Computed values

With r2SCAN, we obtain for SrMgPd2Al (I-4m2) a minimum Mg–Pd interatomic distance of 2.60 Å, a minimum Pd–Al interatomic distance of 2.60 Å and a minimum Sr–Pd interatomic distance of 3.33 Å. With r2SCAN+rVV10, we obtain for Ca₃La₂YTe₆ (calcium lanthanum yttrium telluride) (C2/m, monoclinic) a mean atomic volume of 31.8 Å³ per atom. Calculations on K₂YbCdAs₂ (potassium ytterbium cadmium arsenide) (P4̄m2, tetragonal) with r2SCAN+rVV10 yield a mean atomic volume of 28.8 Å³ per atom. With r2SCAN, we obtain for the La-Ni-Rh compound LaNi₂Rh (R3̄m, rhombohedral) a μ0M of 0.17 T and a spin polarization at EF of -47 %.